Calculated properties

Within PBEsol, BaGa2Se2Te2 (Cccm) is found to have a ΔH_f of -0.91 eV/atom.